Simulation summary

According to r2SCAN, O12 Tc3 Ti1 [Im-3m, No. 229] has a volume of 13.2 Å³/atom.
According to r2SCAN, Rh3Si5 [P2/m] (no spin) has a volume of 15.3 Å³/atom.
At the r2SCAN level, Cu1 K3 Sb2 [P21, No. 4] shows a volume of 34.9 Å³/atom.
At the r2SCAN+rVV10 level, Ir1 O7 Ru2 [Pnma, No. 62] shows a volume of 10.5 Å³/atom.
At the r2SCAN+rVV10 level, Ni1 Se4 [R-3, No. 148] shows a volume of 20.8 Å³/atom.
According to r2SCAN, N2 Re1 [P21/c, No. 14] has a volume of 8.9 Å³/atom.
According to r2SCAN+U, Mg2 O5 Y2 [P-1, No. 2] (no spin) has a volume of 12.5 Å³/atom.
According to r2SCAN+rVV10, Ga2 Pd1 Te5 Zn1 [P63/mmc, No. 194] has a volume of 30.0 Å³/atom.
At the r2SCAN+rVV10 level, NbFeNiAs [Cmcm] shows a volume of 14.0 Å³/atom.
At the r2SCAN level, Mo2 Os5 Th3 [R-3m, No. 166] shows a volume of 19.2 Å³/atom.
At the r2SCAN level, Au1 Cu2 Ge1 [Pmn21, No. 31] shows a volume of 14.2 Å³/atom.
According to r2SCAN, B4 Be4 H21 Li1 [I-4, No. 82] has a volume of 17.4 Å³/atom.